First-principles data

formula; system; functional; remark; result
non-crystalline In–Ga–Zn oxide with [In]:[Ga]:[Zn] = 5:1:3; "O atom (bonded to 1 In and 3 Zn; to 2 In and 2 Zn without the defect; 3.30 Å from the defect) at an O vacancy with one H 2.5 Å away (charge -1; as H on metal; the missing O was bonded to 2 In, 1 Ga and 1 Zn; the metals nearest to the vacant site are In at 1.8 Å, In at 1.9 Å, In at 2.7 Å, In at 3.3 Å and Ga at 3.6 Å)"; HSE06 on r2SCAN geometries; "such values missed their lab check; a learned potential made the glass; it may ionize in a larger cell; metals trap two of the electrons, and in HSE06 such forms are almost never as stable as charge +1"; nuclear quadrupole coupling constant C_Q of ¹⁷O -2.22 MHz
bare Ru(0001); "F atom (bonded to C; F-C 1.35 Å; one of 2 alike) of intact adsorbed hexafluorobutadiene, coverage 0.99 per nm²"; RPBE ΔSCF on r2SCAN+rVV10 geometries; not checked against measurements; E_B(F 1s) plus adsorbate-free surface work function, minus E_B of F bonded to C in gaseous C4F6 (F–C 1.31 Å) -3.74 eV
(OH + H)/AlN(10-10) at full coverage (one OH atop each surface Al, one H atop each surface N); "band of the N-H stretch of weakly hydrogen-bonded NH bonded to three Al (the higher in wavenumber of 2 such; one mode per cell) at the reacting site after the step O-H* + MoO2Cl2 → O-MoO2Cl* + HCl, 0.9 nm² cell"; rev-vdW-DF2; the product may have lower forms; vibrational frequency in the harmonic approximation 3282 cm^-1
the gas-phase ligand exchange BH2Br + SiH4 → BH3 + SiH3Br; -; transition-state theory with Eckart tunneling on PW6B95-D3(BJ)//ωB97X-D3(BJ); not checked against measurements; "decadic logarithm of the reaction rate constant in cm³ per molecule per second at 100 °C in the high-pressure limit -18.7; decadic logarithm of the reaction rate constant in cm³ per molecule per second at 200 °C in the high-pressure limit -17.4; decadic logarithm of the reaction rate constant in cm³ per molecule per second at 300 °C in the high-pressure limit -16.6; decadic logarithm of the reaction rate constant in cm³ per molecule per second at 400 °C in the high-pressure limit -15.9"
amorphous indium zinc oxide with an atomic In:Zn ratio of 5:1; "In atom (bonded to 5 O; 2.64 Å from the defect) at interstitial H (charge +1; as a hydroxyl; nearest metals In at 2.6 Å, In at 2.6 Å, In at 2.6 Å, In at 2.8 Å and Zn at 2.8 Å)"; LAK on r2SCAN geometries; "such values missed their lab check, which had only other elements; a learned potential made the glass; includes a lasting rearrangement of the glass"; ¹¹⁵In NQCC (C_Q) -176 MHz
Si(OCH3)3(OH) + H2O → Si(OCH3)2(OH)2 + CH3OH (gas-phase protonolysis); -; transition-state theory with Eckart tunneling on ωB97M-V//ωB97X-D3(BJ); this method missed its lab check on rates; "log10 of the ratio of reaction rate to collision rate at 100 °C in the high-pressure limit -17.4; log10 of the ratio of reaction rate to collision rate at 200 °C in the high-pressure limit -14.9; log10 of the ratio of reaction rate to collision rate at 300 °C in the high-pressure limit -13.3; log10 of the ratio of reaction rate to collision rate at 400 °C in the high-pressure limit -12.1"
bilayer of H-MoSTe (S-Mo-Te from the bottom) in AbA CaC stacking; sites lettered from the bottom, anions in capitals; HSE06-D3(BJ) on r2SCAN+rVV10 geometries; "not checked against measurements; rough, as the gap is nearly or fully closed; sensitive to the layer spacing, which this method didn't relax"; energy relative to AbA BcB stacking 28.33 meV per unit cell
SiH2I2 + H2O2 → SiHI2OOH + H2 (gas-phase protonolysis); -; transition-state theory with Eckart tunneling on PW6B95-D3(BJ)//ωB97X-D3(BJ); the same calculation in ωB97M-V missed its lab check on rates; "decadic logarithm of the reaction rate constant in cm³ per molecule per second at 100 °C in the high-pressure limit -32.3; decadic logarithm of the reaction rate constant in cm³ per molecule per second at 200 °C in the high-pressure limit -28.6; decadic logarithm of the reaction rate constant in cm³ per molecule per second at 300 °C in the high-pressure limit -26.1; decadic logarithm of the reaction rate constant in cm³ per molecule per second at 400 °C in the high-pressure limit -24.3"